Computed values

HSE06 ΔSCF on r2SCAN+rVV10 geometries predicts that a surface C atom (bonded to 3 H, and to C of the adsorbate; 0.3 Å below the adsorbate-free surface's top heavy atom) beside reacted benzaldehyde (turned into C8H9O (with CH3 from the slab, on Si)) on (101) surface of α-cristobalite SiO2 bearing 2.4 trimethylsiloxy and 2.4 OH groups per square nanometer (surface coverage 0.61 nm⁻²) (remark: its lab check passed, but had no case like this; one of several forms of this termination; other products may be lower) has a core-level C 1s binding energy (from the vacuum level of the adsorbate-free surface, calibrated to one measured line) of 289.44 eV.

HSE06 ΔSCF on r2SCAN+rVV10 geometries gives a C atom (bonded to 3 H and C) of intact adsorbed EtSH on fluorinated (-111) surface of monoclinic HfO2 with 18.3 F atoms per nm² (surface coverage 0.76 nm⁻²) (remark: its lab check passed, but had no case like this; the surface is metastable, as it has a lower form; a bond of the surface opens) a core-level C 1s binding energy (from the vacuum level of the adsorbate-free surface, calibrated to one measured line) of 291.07 eV.

r2SCAN ΔSCF on r2SCAN+rVV10 geometries predicts that a C atom (bonded to 3 H and Si; C-Si 1.89 Å; one of 2 alike) of intact adsorbed SiMe3(NHSiMe3) on Ru(0001)-p(2×2)-O (θ = 1/4, hcp sites) (surface coverage 0.99 nm⁻²) (remark: its lab check passed, but had no case like this) has a core-level C 1s binding energy (from the Fermi level, calibrated to one measured line) of 283.52 eV.

r2SCAN ΔSCF on r2SCAN+rVV10 geometries predicts that a C atom (bonded to 2 H and 2 C; one of 2 alike) of intact adsorbed Ru(EtCp)2 on bare α-Al2O3(0001) (coverage 0.73 per nm²) (remark: its lab check passed, but had no case like this) has a core-level C 1s binding energy (from the vacuum level of the adsorbate-free surface, calibrated to one measured line) of 290.42 eV.

r2SCAN ΔSCF on r2SCAN+rVV10 geometries gives a C atom (bonded to O and 2 C, and to O of the surface) of intact adsorbed hexafluoroacetylacetone (enol) on (2×2)-O_fcc/Ir(111) at θ_O = 0.25 (surface coverage 0.98 nm⁻²) (remark: its lab check passed, but had no case like this; a bond of the surface opens) a core-level C 1s binding energy (from the Fermi level, calibrated to one measured line) of 287.54 eV.

RPBE ΔSCF on r2SCAN+rVV10 geometries gives a C atom (bonded to 2 H and 2 C; 4.2 Å above the adsorbate-free surface's top heavy atom) of intact adsorbed HexSH on bare Mo(110) (coverage 0.89 per nm²) (remark: its lab check passed, but had no case like this; at best metastable, as a reacted form is lower; the hole is probably overscreened in this small cell; a charge-transfer final state, so the main line may lie higher) a core-level C 1s binding energy (from the Fermi level, calibrated to one measured line) of 285.62 eV.